Calculated properties

| Compound | Symmetry | Method | Theoretical energy band gap [eV] |
|---|---|---|---|
| CrInRbSe3 | No. 12 | r2SCAN+rVV10 | 1.49 |
| Mo3VO6 | No. 146 | r2SCAN | 0.00 |
| LiTiPtIn | F-43m | HSE06 | 1.36 |
| LiNH2 | No. 70 | HSE06 | 4.63 |